Calculated properties

r2SCAN+rVV10 gives the reaction Ta(NMe2)5 → Ta(NMe2)4* + NMe2* (dissociative adsorption) on bare (10-10)-oriented wurtzite ZnO substrate (1.34 nm² cell) (remark: crowded by its periodic images) a Bader charge of the reacting Zn atom at the transition state of 1.25 e, a Bader charge of the reacting O atom at the transition state of -1.31 e, a Bader charge of the reacting Ta atom at the transition state of 2.68 e and a Bader charge of the reacting N atom at the transition state of -1.16 e.